First-principles data

With r2SCAN meta-GGA, we obtain for Ni6Co2FeMn [No. 11] an E_f of -0.1 eV per atom.
Calculations on Sn substituting for Sb in Mg2Pt5Sb [Pbam] (1 in 4) with r²SCAN+rVV10+SOC yield a N(E) within ~0.4 eV of E_F of 0.320 states/eV per atom.
With r2SCAN meta-GGA, we obtain for a neutral Ir-on-Y antisite in Y3Ir2In4 [P-6] (27-atom cell, from the pure elements) a ΔE_f of 3.3 eV.
With r2SCAN meta-GGA, we obtain for the (11-20) facet of ULi2N2 [No. 164] (5.2 Å film) a magnetization M of 0.1 μ_B/atom.
Calculations on Zr4RhGa [I422] with PET-OMat-S (machine-learned potential) yield a K_0 of 110 GPa.
With SCAN+rVV10, we obtain for Br substituting for Se (next to 2 In, 1 Sb and 1 Se) in InSbSe4 [P2/m] (1 in 16) (remark: doubtful: it relaxed to a cell whose proportions differ from the given one's by over 8%) a substitution energy E_sub of -1.7 eV.
With rVV10, we obtain for a 2D form of ZrS2 [No. 166] (1 layer) an E_f of -1.6 eV per atom.
Calculations on PdCu2Se4 [Imma] with rev-vdW-DF2 yield a N(E) within ~0.4 eV of E_F of 0.631 states/eV per atom.
With r2SCAN meta-GGA, we obtain for the (1 0 0) facet of NiBaGe [No. 62] (5.9 Å film) a mean NN distance of 2.599 Å, a geometric slab thickness excluding atomic radii of 5.795 Å and a min. internuclear distance of 2.290 Å.
Calculations on a neutral sulfur-on-selenium antisite (SSe) in a sheet of ordered GaTe0.25Se0.25S0.5 (32-atom cell) with DFT (PBEsol) yield a theoretical largest gap near E_F of 1.499 eV and a theoretical energy separation between the highest filled and lowest empty states of 1.499 eV.
Calculations on the (0 1 0) facet of ScY2N3 [No. 71] (7.1 Å film) with r²SCAN+SOC yield a theoretical minimum direct energy gap of 0.644 eV.
With DFT-LDA, we obtain for a silver atom occupying a palladium lattice site (AgPd) in Pd3Mg4 [No. 148] (1 in 12) (remark: doubtful: it includes the strain energy of another functional's geometry) a substitution energy E_sub of 0.9 eV.
Calculations on the (1 0 0) facet of ZnNiRhHf [No. 119] (4.0 Å film) with DFT (PBEsol) yield a workfunction of 4.2 eV.
Calculations on a sulfur atom occupying an oxygen lattice site (SO) in CuBaO6I [No. 149] (4.17% S) with HSE06 hybrid DFT (remark: doubtful: the cell isn't fully relaxed) yield a theoretical largest gap near E_F of 1.961 eV, a theoretical energy separation between the highest filled and lowest empty states of 1.961 eV, a net spin magnetisation per cell of 8 Bohr magnetons and a largest atomic spin magnetic moment of 1.088 Bohr magnetons.
With TASK, we obtain for a neutral Ag-on-Mg antisite in CsMgAgSe2 [C2/m] (30-atom cell) a theoretical largest gap near E_F of 3.495 eV and a theoretical energy separation between the highest filled and lowest empty states of 0.000 eV.
With WC, we obtain for Ga6NiCo5 [No. 65] (remark: doubtful: it includes the strain energy of another functional's geometry) an E_f of -0.3 eV per atom.
With BEEF-vdW, we obtain for W2RuPt [I4/mmm] (remark: doubtful: it includes the strain energy of another functional's geometry) an E_f of -0.1 eV per atom.
With TASK, we obtain for a thin film exposing the (0001) face of Ag3Au2 (about 12 Å thick ({111} on the underlying cubic axes), with Cu for the outermost Ag) a N(E) within ~0.2 eV of E_F of 0.273 states/eV per atom.
With DFT-LDA, we obtain for a bismuth atom occupying a calcium lattice site (BiCa) in Ti2CaO4 [No. 63] (1 in 6) a N(E) within ~0.4 eV of E_F of 0.452 states/eV per atom.
Calculations on RhCo2Fe5 [No. 139] with HSE06 hybrid DFT yield a magnetization M of 2.4 μ_B/atom.
Calculations on the (10-10) facet of Bi2ZnSc6 [No. 189] (6.7 Å film) with DFT-LDA yield a N(E) within ~0.2 eV of E_F of 1.675 states/eV per atom.
With HSE06 hybrid DFT, we obtain for a bismuth atom occupying a tellurium lattice site (BiTe) in Ge6SSe4Te [No. 1] (1 in 4) (remark: doubtful: it relaxed to a cell whose proportions differ from the given one's by over 8%) a theoretical largest gap near E_F of 0.252 eV and a theoretical energy separation between the highest filled and lowest empty states of 0.000 eV.
With DFT (PBEsol), we obtain for the (1 1 0) facet of YLa4Se5 [No. 139] (8.9 Å film) a surface energy of 0.5 J/m².
With r2SCAN meta-GGA, we obtain for a zinc atom occupying a gallium lattice site (ZnGa) (site 1 of 6) in AlGa6P3As4 [No. 44] (1 in 12) an a of 3.931 Å, a lattice parameter b of 3.920 Å, a unit-cell edge length c of 39.30 Å, an average distance from the dopant site to its 4 nearest neighbors of 2.409 Å and a per-atom volume change ΔV/V_0 of -0.180 %.
With rVV10, we obtain for a vanadium atom occupying a tungsten lattice site (next to 2 S and 4 Se) in ReW3SSe7 [No. 1] (1 in 6) a N(E) within ~0.4 eV of E_F of 0.334 states/eV per atom.
Calculations on a phosphorus atom occupying a nitrogen lattice site (PN) in MnN [No. 139] (1 in 16) with rMS-RPBEl yield a N(E) within ~0.4 eV of E_F of 0.360 states/eV per atom, a near-E_F spin polarization of 0.58 % and a largest atomic spin magnetic moment of 3.372 Bohr magnetons.
With MS-PBEl, we obtain for a neutral antimony-on-bismuth antisite (SbBi) in Bi2Ca4Sb [No. 122] (28-atom cell, from the pure elements) (remark: doubtful: it includes the strain energy of another functional's geometry) a ΔE_f of -0.3 eV.
Calculations on a carbon atom occupying a boron lattice site (CB) (site 4 of 4) in CrW3B4 [No. 1] (1 in 16) with rev-vdW-DF2 (remark: doubtful: it includes the strain energy of another functional's geometry) yield a substitution energy E_sub of 2.1 eV.
With DFT-LDA, we obtain for a neutral Rb vacancy in Rb2SeCl6 [Fm-3m] (36-atom cell) a theoretical largest gap near E_F of 2.287 eV and a theoretical energy separation between the highest filled and lowest empty states of 0.000 eV.
Calculations on the (1 0 0) facet of VCuK2Se4 [No. 70] (6.9 Å film) with HISS (remark: doubtful: the run may have ended in a false, metastable or unconverged electronic or spin state) yield an electron affinity (EA) of 4.2 eV.
With r2SCAN meta-GGA, we obtain for the (1 1 0) facet of PtRhFeMg [No. 216] (8.6 Å film) a theoretical VBM–CBM gap of 0.0 eV.
Calculations on a neutral missing palladium atom (Va_Pd) in PdMo2V3 [No. 123] (24-atom cell) with vdW-DF-cx yield a N(E) within ~0.4 eV of E_F of 1.010 states/eV per atom.